In3AlGaPAs4 (space group C2), -4.5% biaxial strain in the (100) plane by PBEsol => calculated minimum direct band gap 0.307 eV